DFT results

| Formula | Space group | System | Method | Result |
|---|---|---|---|---|
| As2OSc2Tl2 | I4/mmm | in the unit cell of K2Sc2As2O | r2SCAN+rVV10 | mean distance to the nearest neighbour 2.625 Å; mean distance from the Tl site to its 14 nearest neighbours 3.586 Å |
| copper germanium sulfide (Cu2GeS3) | Imm2 | +4.5% (100) biaxial strain, out-of-plane dimension fixed | r²SCAN | mean distance to the nearest neighbour 2.308 Å; shortest distance from Ge to its first shell of neighbours 2.259 Å; longest distance from Ge to its first shell of neighbours 2.402 Å |